{"formula": "Pd5CrAs", "sg": "#123", "xc": "DFT (r2SCAN)", "average Bader charge of Cr [e]": 1.00, "average Bader charge of Pd [e]": -0.24, "average Bader charge of As [e]": 0.21}